Computed values

## rhombohedral LaAlO3 [R-3c], Ni on Al's site, net spin 1 μB at charge 0 and 2 μB at charge -1
HISS results
remark: such values missed their lab check
Eem for electron capture at q = 0 (vertical, if radiative): 2.88 eV
vertical excitation energy from the defect level to the CBM, initial charge state -1: 5.66 eV
photon energy of vertical emission on hole capture at charge -1, if radiative: 0.50 eV
vertical optical transition energy for hole ionization at q = 0: 3.28 eV

## fourth transition state in the aqueous cleavage of the Si-N bond of Si(NH2)3-N(CH3)SiH3 (a cluster model of SiCN) by HF with H3O⁺, 3 further explicit waters, etchant at 1 mol/L, its parts already together, associative path; at this point: Si-F forms
B3LYP-D4/C-PCM results
silicon–nitrogen separation along the bond to the leaving group: 1.725 Å
magnitude of the imaginary wavenumber: 100 cm^-1
length of the partially formed Si-F bond: 2.659 Å
attack angle relative to the bond to the leaving group: 169 degrees

## second transition state in the aqueous oxidation of the Si-Si bond of Si(OH)3-Si(GeH3)3 (a cluster model of SiGe) by peracetic acid, 3 further explicit waters, etchant at 1 mol/L, multistep oxidation; at this point: H transfer
B3LYP-D4/C-PCM results
Si(central)–Si(leaving) bond length: 2.369 Å
magnitude of the imaginary wavenumber: 566 cm^-1

## ordered In0.25Al0.75P [P-43m, No. 215], substitutional Bi on the In site, ordered compound, μi set to the pure elements
rev-vdW-DF2 with HSE06 band edges results
remark: not checked against measurements
defect formation energy E^f for a mid-gap Fermi level: 2.04 eV
thermodynamically stable charge state at EF = E_VBM + Eg/2: 0.00 e